First-principles data

Ni2ScB2C (space group P4/mmm) was studied in r2SCAN meta-GGA, where its bulk modulus B equals 214 GPa.

Within r2SCAN meta-GGA, ZnAl intermetallic (space group P63/mmc) is found to have a bulk modulus B of 91 GPa.

Within r2SCAN meta-GGA, the cobalt aluminum boride Co10Al3B8 (space group Immm) is found to have a bulk modulus B of 238 GPa.

Hf3Te2Se4 (space group P31m) was studied in r2SCAN+rVV10, where its bulk modulus B equals 31 GPa.